{"compound": "SiO2(101) surface (α-cristobalite) bearing 4.9 OH/nm² as single silanols", "system": "reaction O-Hf(MeCp)2(OMe)* + H2O → O-Hf(MeCp)2(OH)* + MeOH (co-reactant's ligand exchange; following O-H* + Hf(MeCp)2Me(OMe) → O-Hf(MeCp)2(OMe)* + CH4; the grafted Hf is bonded to one O of the surface), 1.63 nm² cell", "method": "ωB97M-V//r2SCAN+rVV10", "remark": "not checked against measurements", "reactant adsorption energy (negative if bound) [eV]": -0.68, "reaction energy from separated reactants to separated products [eV]": 0.11, "ΔE_rxn from the separated reactants to the separated products, at the most favourable site found [eV]": -0.03, "E(adsorbed products) − E(separated reactants), before desorption [eV]": -0.09, "product desorption energy [eV]": 0.19}
{"compound": "otherwise Cl-covered Si(001)-2×1", "system": "reaction SbH3(g) → SbH2* + H* (dissociative adsorption) at the two atoms of one dimer (bare Si and bare Si), 2.36 nm² cell", "method": "RPBE//r2SCAN+rVV10", "remark": "not checked against measurements", "E_ads before reaction (negative = bound) [eV]": -0.43, "reaction energy ΔE (separated reactants → product) [eV]": -1.99}
{"compound": "uncovered monoclinic HfO2 (-111)", "system": "ligand transfer O* + NbCl5 → O-NbCl4* + Cl*, which hands Cl to a top Hf atom (originally bonded to 6 O), 1.31 nm² cell", "method": "r2SCAN+rVV10", "remark": "not checked against measurements", "reactant adsorption energy before reaction (negative means binding) [eV]": -3.42, "reaction energy relative to the separated reactants [eV]": -3.68, "energy change of reaction from isolated reactants to product, best site found [eV]": -3.88}
{"compound": "clean Ge(001)-(2×1) surface with Si as the topmost atomic layer", "system": "reaction PH3(g) → PH2* + H* (dissociative adsorption) at the two atoms of one dimer (bare Si and bare Si), 2.56 nm² cell", "method": "HSE06-D3(BJ)//r2SCAN+rVV10", "remark": "not checked against measurements", "reactant adsorption energy (negative if bound) [eV]": -1.37, "reaction energy from separated reactants to product [eV]": -2.42}
{"compound": "(0001)-oriented β-Si3N4 covered by NH2 and NH species at respective areal densities of 6.0 and 6.0 per nm²", "system": "etch step (*N)2(*NH)Si(CF3) + HF(g) → (*N)2SiF(CF3) + *NH2 (HF breaking the Si-N back bond (to *NH)), 1.50 nm² cell", "method": "RPBE//r2SCAN+rVV10", "remark": "not checked against measurements", "E_ads of the reactant (negative if bound) [eV]": -0.30, "product energy relative to the separated reactants [eV]": 1.67}
{"compound": "fluorinated α-Al2O3(0001) with 15.3 F/nm²", "system": "ligand transfer F* + HCOOH → HCOO* + HF, which hands HCOO to a top Al atom (originally bonded to 3 O and 3 F), 1.37 nm² cell", "method": "rev-vdW-DF2//r2SCAN+rVV10", "remark": "not checked against measurements", "reactant adsorption energy before reaction (negative means binding) [eV]": -0.21}
{"compound": "H-covered Ge(001)-2×1", "system": "reaction Ge2H6(g) + H* → GeH3* + GeH4(g) (exchange with a surface group; the molecule's Ge atom gives one of its own H atoms to the leaving group, and takes the surface's) at a surface Ge atom, 2.56 nm² cell", "method": "HSE06-D3(BJ)//r2SCAN+rVV10", "remark": "not checked against measurements", "reactant adsorption energy (negative if bound) [eV]": -0.57, "reaction energy from separated reactants to separated products [eV]": -0.39, "E(adsorbed products) − E(separated reactants), before desorption [eV]": -0.72, "product desorption energy [eV]": 0.33}